Simulation summary

rhombohedral Sc₆WO₁₂ [R3̄, #148] by r2SCAN+rVV10 => magnetic moment 0.00 μB/atom
orthorhombic Fe₃AlGeSi₂ [Pmma, #51] by r²SCAN => magnetic moment 0.00 μB/atom
KNb13O33 [P1] by r²SCAN => magnetic moment 0.00 μB/atom
double perovskite Y₂CoMnO₆ by HSE06 => magnetic moment 0.00 μB/atom